First-principles data

Formula  Symmetry  System  Functional  Remark  Result
ZrO2(100) slab  No. 137  5.4-Å-thick slab  DFT (PBEsol)  -  valence band maximum below the vacuum level 4.75 eV
Sn4S5Se3  No. 6  Se-site Cl (site 3 of 3), 1 of 6 replaced  PBE+D3(BJ)  doubtful  substitution energy E_sub -0.69 eV
AlAs(110) slab  -  10.1-Å-thick slab  DFT (PBE)  -  surface energy γ 0.71 J m-2
NiAuSn8  C222  (010) surface, 5.8 Å film  DFT (PBE)  doubtful  density of states within about 0.2 eV of the Fermi energy 0.193 states/eV per atom
ZnTe(110) slab  -  8.5-Å-thick slab  DFT-LDA  -  ⟨dNN⟩ 2.547 Å; geometric slab thickness excluding atomic radii 6.771 Å; shortest nearest-neighbor distance 2.538 Å
MgZn7O8  No. 156  Zn-site In (site 7 of 7), 1 of 21 replaced  TPSS  -  calculated largest Eg near the Fermi energy 0.502 eV; calculated HOMO-LUMO energy gap ΔEHL 0.000 eV
AuNiSn  -  (001) surface slab, thickness ≈ 12 Å, Sb substituted for the outermost Sn  DFT-LDA  doubtful  density of states within about 0.2 eV of the Fermi energy 0.777 states/eV per atom
SrTiGeO5  No. 14  Ge-site Ga, 1 of 4 replaced  DFT (r2SCAN)  -  total spin magnetic moment of the cell 1 Bohr magnetons; maximum spin magnetic moment on a single atom 0.271 Bohr magnetons